| crystal | case | functional | remark | result |
|---|---|---|---|---|
| clean Cu(110) | band of the antisymmetric Cu-N stretch of N bonded to two C and two Cu (mixed with the skeletal bend at N bonded to two C and two Cu; one mode per cell) at the reacting site after the step SiMe3(NMe2) → SiMe3* + NMe2*, 1.1 nm² cell | PBEsol | such values missed their lab check in r2SCAN+rVV10; the product may have lower forms | vibrational frequency in the harmonic approximation 379 cm-1 |
| amorphous In-Ga-Zn-O (In:Ga:Zn = 4:2:3) | In atom (bonded to 6 O; 3.76 Å from the defect) at an O vacancy holding one H (charge -1; as H on metal; the missing O was bonded to 2 In and 1 Ga; nearest metals In at 1.8 Å, In at 1.8 Å, Ga at 2.1 Å, In at 3.1 Å and Ga at 3.2 Å) | HSE06 on r²SCAN geometries | such values missed their lab check, which had only other elements; a learned potential made the glass; it may ionize in a larger cell; metals trap two of the electrons, and in HSE06 such forms are almost never as stable as charge +1 | indium-115 quadrupolar coupling C_Q -132 MHz |